First-principles data

## Fm-3m Al(100)/P-4m2 InGaP2(001) [zincblende (100)] contact, fit 3
r²SCAN+rVV10 with HSE06 band edges results
remark: this method failed a lab check: a barrier's change between two metals on one substrate
electron barrier: 0.906 eV
hole barrier: 0.875 eV

## P42/mmc PtS(112) on R-3c InF3(10-14)
r²SCAN+rVV10 results
work of separation: 1.69 J/m²
shortest distance across: 2.06 Å
interface dipole: -1.85 eV

## Pmmn CrSBr(001)/Fd-3m Si(100)
r²SCAN+rVV10 with HSE06 band edges results
valence offset (film less substrate): -0.879 eV
conduction offset (film less substrate): -0.262 eV

## Cmc2_1 ZrGeTe4(010)/F-43m CdTe(110)
r²SCAN+rVV10 with HSE06 band edges results
valence offset (film less substrate): 0.776 eV
conduction offset (film less substrate): 0.123 eV

## PtSi on Ge(001)
r2SCAN results
interface energy: 0.552 J/m²

## MoSTe/WTeSe vdW heterojunction
r²SCAN+rVV10 results
binding energy: 17.9 meV/Å²
spacing: 3.73 Å
interface dipole: -0.0908 eV

## I-42m Cu2CdGeSe4(001) on Fm-3m LiI(100)
r²SCAN+rVV10 with HSE06 band edges results
valence offset (film less substrate): 1.32 eV
conduction offset (film less substrate): -2.81 eV

## I4/mmm Ba2SnO4(001) on Pnma SrZrO3(010)
r²SCAN+rVV10 results
work of separation: 2.57 J/m²
shortest distance across: 2.13 Å
interface dipole: -1.87 eV

## PtSTe/GaSe vdW heterojunction
HSE06 with r²SCAN's spin-orbit shift results
calculated lower sheet's gap: 2.98 eV
calculated upper sheet's gap: 1.23 eV

## P2_1/c La2Si2O7(011)/Pna2_1 MgGeN2(010)
r²SCAN+rVV10 with HSE06 band edges results
valence offset (film less substrate): -1.31 eV
conduction offset (film less substrate): 1.47 eV

## I4_1/a CaWO4(001)/P4/mbm RbAlF4(001)
r²SCAN+rVV10 results
work of separation: 0.177 J/m²
shortest distance across: 3.17 Å
interface dipole: 0.239 eV

## Pnma YScO3(001)/I-42d CuInS2(110), fit 2
r²SCAN+rVV10 with HSE06 band edges results
valence offset (film less substrate): -1.68 eV
conduction offset (film less substrate): 3.44 eV

## Fm-3m Al(100)/P6_3/mmc NiSb(10-11)
r²SCAN+rVV10 results
work of separation: 2.93 J/m²
shortest distance across: 2.41 Å
contact potential: -0.117 eV

## Cmcm InPO4(011)/C2/c Y2MoO6(100)
r²SCAN+rVV10 results
work of separation: 1.21 J/m²
shortest distance across: 1.96 Å
interface dipole: 1.40 eV

## CdSe/AlAs1−xSbx (x = 0.6875) heterojunction, (110) orientation, at the in-plane lattice constant of InAs
HSE06 with spin–orbit coupling results
hole barrier from the first layer into the second: -1.08 eV
calculated first layer's gap: 1.38 eV
calculated second layer's gap: 1.48 eV

## I4/mmm WSi2(001)/F-43m BN(100) contact
r²SCAN+rVV10 with HSE06 band edges results
remark: this method failed a lab check: a barrier's change between two metals on one substrate
electron barrier: 3.96 eV
hole barrier: 1.83 eV

## Fm-3m Cs2TeCl6(100)/Fm-3m NaF(100)
r²SCAN+rVV10 results
work of separation: 0.142 J/m²
shortest distance across: 2.99 Å
interface dipole: -0.175 eV

## Fm-3m Li2S(110)/Fd-3m ZnAl2S4(110), fit 2
r²SCAN+rVV10 with HSE06 band edges results
valence offset (film less substrate): 0.624 eV
conduction offset (film less substrate): 1.54 eV

## Fm-3m Au(111)/P31c Si3N4(10-10)
r²SCAN+rVV10 results
remark: this method failed a lab check: work of separation
work of separation: 1.41 J/m²

## P6_3/mmc C(0001)/Fm-3m Rb2S(110), fit 3
r²SCAN+rVV10 results
shortest distance across: 3.38 Å
interface dipole: 0.948 eV

## P-43m Cu3VS4(110)/Fd-3m La2Zr2O7(110)
r²SCAN+rVV10 with HSE06 band edges results
valence offset (film less substrate): 2.15 eV
conduction offset (film less substrate): -1.40 eV

## R-3m Ba2NF(0001)/P-3m1 CaMg2Bi2(0001)
r²SCAN+rVV10 with HSE06 band edges results
valence offset (film less substrate): -1.03 eV
conduction offset (film less substrate): 0.235 eV

## P4mm BaTiO3(210)/P-3m1 CaMg2Sb2(0001), fit 2
r²SCAN+rVV10 results
work of separation: 1.19 J/m²
shortest distance across: 1.90 Å

## Fm-3m HfC(100) on Pnma Ba3GeO(010)
r²SCAN+rVV10 results
shortest distance across: 2.09 Å
interface dipole: 2.18 eV

## monolayer GeS on Sb(01-12)
r²SCAN+rVV10 results
unrelaxed work of separation: 0.417 J/m²
spacing: 3.15 Å
work function of the contact: 4.17 eV
change of vacuum level on adding the sheet: 0.0800 eV

## R-3 MgPSe3(0001)/R3m MoS2(0001)
r²SCAN+rVV10 results
work of separation: 0.280 J/m²
shortest distance across: 3.52 Å
interface dipole: -0.0635 eV

## Fm-3m MgS(100) on C2/m Ga2O3(100)
r²SCAN+rVV10 with HSE06 band edges results
valence offset (film less substrate): 1.99 eV
conduction offset (film less substrate): 1.66 eV

## Fm-3m Cu(100)/I-42m Ag2BaGeS4(001)
r²SCAN+rVV10 results
shortest distance across: 2.27 Å
interface dipole: 0.612 eV

## F-43m TiCoSb(110)/P3_121 B2O3(01-11)
r²SCAN+rVV10 results
work of separation: 0.443 J/m²
shortest distance across: 2.00 Å
interface dipole: -0.521 eV

## IrSc–a-Al2O3 interface
r2SCAN results
remark: a learned potential made the glass; this method failed a lab check: effective work function on HfO₂
effective work function: 3.61 eV

## zirconium tin carbide MAX phase [P6_3/mmc, hexagonal]
r²SCAN+rVV10 results
bulk modulus: 141 GPa

## Cmcm ZrTe5(010)/F-43m GaAs(111)B
r²SCAN+rVV10 results
remark: this method failed a lab check: work of separation
work of separation: 0.317 J/m²